Calculated properties

Compound	Symmetry	Case	Method	Remark	Result
β-Ga2O3	C2/m	interstitial Ga, net spin 1 μB at charge +2 and 0 μB at charge +1	HISS + one-dimensional multiphonon theory with HSE06 coupling	one charge is never the lowest (negative U); near or past the s-wave limit, so it only shows fast capture; such values missed their lab check badly, and real capture can be far faster	electron capture cross-section σn at room temperature via direct multiphonon emission, defect charge q = +2 before capture 1e-11 cm²
InGaZnO₄ quenched into the amorphous state at 3 K ps⁻¹	-	In atom (bonded to 5 O; to 6 O without the defect; 2.48 Å from the defect) at an O vacancy holding two H (charge 0; as two H on metals; the missing O was bonded to 2 In and 1 Ga; nearest metals Ga at 1.9 Å, In at 2.0 Å, In at 2.5 Å, Zn at 3.1 Å and Ga at 3.4 Å)	r²SCAN	not checked against measurements; a learned potential made the glass; with the core hole its sign may differ	In 1s binding energy shift without final-state effects, relative to the In average in the defect-free film 0.26 eV; In 1s binding energy shift in the initial-state approximation, relative to the same atom without the defect 0.27 eV